Calculated properties

gaseous CoO(OH)2, name: dihydroxooxocobalt by binary-encounter-Bethe (BEB) theory on Hartree-Fock orbitals with an ωB97M-V threshold (remark: not checked against measurements; its ionization threshold is unsure; Hartree-Fock's electronic state may differ from DFT's) => total cross section for ionization by electron impact at 100 eV 7.17 Å², total cross section for ionization by electron impact at 200 eV 6.50 Å², total cross section for ionization by electron impact at 500 eV 4.31 Å², total cross section for ionization by electron impact at 1000 eV 2.76 Å²
reaction Cu(hfac)2* → Cu(CF3C(O)CC(CF3)O)(hfac)* + H* on Al-terminated θ-CuAl2(001) precovered with 3.8 C2H5 per nm², 1.83 nm² cell, hfac: hexafluoroacetylacetonate by RPBE//rev-vdW-DF2 (remark: the barrier may be too high, as the path starts above the reactants' lowest state; the layer rearranges into a higher form than its reference, and a lower one may exist; it binds differently on the clean surface) => coverage-induced shift of the transition-state energy from its clean-surface value, both relative to the gas phase 4.09 eV